First-principles data

r²SCAN+rVV10 gives a slab model of the tetragonal HfO<sub>2</sub> (110) surface (P42/nmc, free-standing, 8 cation layers) (indices for (a, b, c) = (3.6, 3.6, 5.2) Å, 2 H<sub>2</sub>O(ads) per 26 Å² on each side) (remark: not checked against measurements; it may have no barrier to the lower form; only metastable) a surface excess stress parallel to the cell edge of length 5.04 Å (positive values indicate tension) of -0.96 N/m, a τ<sub>⊥</sub> (surface stress normal to the 5.04 Å cell edge, tension positive) of 0.28 N/m and an unsigned shear surface stress along the cell's 5.04 Å side of 0.01 N/m.

r²SCAN+rVV10 predicts that a freestanding (101)-oriented Hf<sub>0.5</sub>Zr<sub>0.5</sub>O<sub>2</sub> thin film 8 cation layers thick, cut from the ferroelectric orthorhombic Pca2_1 phase (polar axis: c, ordering: alternate Hf/Zr planes, positive-face adsorbate: F⁻, negative-face adsorbate: H⁺, coverage: 1 of each per 37 Å² cell) (remark: not checked against measurements) has a surface excess stress parallel to the cell edge of length 5.04 Å (positive values indicate tension) of 0.88 N/m, a τ<sub>⊥</sub> (surface stress normal to the 5.04 Å cell edge, tension positive) of 5.50 N/m and an unsigned shear surface stress along the cell's 5.04 Å side of 1.40 N/m.